- Nb4TaGe3 (space group C2/c, #15), neutral Nb_Ge center (next to 8 Nb and 2 Ta), 32-atom cell: HSE density of states within about 0.4 eV of the Fermi energy 0.460 states/eV per atom
- Al8PAs3Sb4 (space group Pm), neutral Al vacancy (site 5 of 8), 32-atom cell: r²SCAN (remark: doubtful: the moment doesn't fit the electron count, so bands are partly filled on this k-mesh) total magnetization of the cell 1.22 μB, maximum local spin moment 0.205 μB
- HfGaAl (space group P4/nmm), (001) surface, 14.0 Å film: MVS density of states within about 0.2 eV of the Fermi energy 0.438 states/eV per atom
- HgCd4S4Se (010) surface (space group Imm2, #44), 4.2 Å film: r²SCAN VBM depth below vacuum 5.82 eV
- TiS3 (space group P2_1/m, #11), Re_Ti center, 1 in 8: r2SCAN+D3(BJ)-ATM total magnetization of the cell 1 μB, maximum local spin moment 0.197 μB
- Co2Fe7Zr2Hf (space group C2, #5): r²SCAN density of states within about 0.4 eV of the Fermi energy 0.667 states/eV per atom, spin polarisation near the Fermi level -25.82 %, maximum local spin moment 2.674 μB, formation energy referenced to the R-3m phases of HfZr2Co9 and HfZr2Fe9 -47.40 meV/atom
- Ni5Ir (010) surface (space group Amm2, #38), 7.6 Å film: r²SCAN net magnetization 0.82 μB/atom
- AuNaI3 (100) surface (space group C2/m, #12), 11.0 Å film: WC theoretical Eg (direct) 0.515 eV
- Al7Zn4Y3 (space group C2/m, #12), Mg_Zn center (9-fold site), 1 in 12: DFT-LDA density of states within about 0.4 eV of the Fermi energy 0.364 states/eV per atom
- AlCuNiIr (110) surface (space group F-43m, #216), 8.2 Å film: HISS (remark: doubtful: it includes the strain energy of another functional's geometry) surface energy per unit area 2.19 J m⁻²
- ZrSc5P6 (space group C2/m, #12): GGA-PBEsol Debye characteristic temperature from elastic data 546.8 K
- Pt2FeTa (100) surface (space group I4/mmm, #139), 3.8 Å film: GGA-PBEsol net magnetization 0.57 μB/atom